First-principles data

crystal & symmetry & method & formation energy [eV atom⁻¹] \\
\hline
ThMgSbN & P6₃mc & r²SCAN & -1.15 \\
Ba₇Ca₈Ni(O₂)₁₆ & P1 & PBE0 & -1.82 \\
Cd2Nb2O7 & Ima2 & r²SCAN & -2.35 \\
Hf₃Pt₂C₂ & R3̄m & r²SCAN & -0.89 \\
CaSnTe₂ & R3̄m & r2SCAN+rVV10 & -1.05 \\
Cu₁₂Zn₆TiSi₅Te₁₂S₁₂ & C2 & r2SCANh & -0.50 \\
CdTa₂₇WSi₈N₄₀ & R3m & r²SCAN & -1.24 \\
K₂Na₂TlHg₂VS₈ & P222 & r2SCAN+rVV10 & -0.85 \\
barium hexafluorohafnate (BaHfF₆) & R3̄ & r²SCAN & -4.16 \\
MgSi16As20 & C2/m & r2SCAN+rVV10 & -0.10 \\
Ta₄TlTe₂ & I4/mmm & r²SCAN & -0.18 \\
Nb₂CN & I4₁/amd & r²SCAN & -0.90 \\
Ti3VC4 & Pm-3m & r²SCAN & -0.86 \\
CaBi₂O₄ & R3̄m & r2SCAN+U & -1.87 \\
Ba2RhNbO6 & Fm-3m & HSE & -2.53 \\
SrCa(O2)2 & P4/mmm & r²SCAN & -2.06 \\